DFT results

Q: What does r2SCAN with HSE06's shift give for amorphous Mg50Si50 oxynitride with 30% N (remark: a learned potential made the glass)?
A: The theoretical Tauc gap is 4.84 eV and the index of refraction (n) for 633 nm light is 1.715.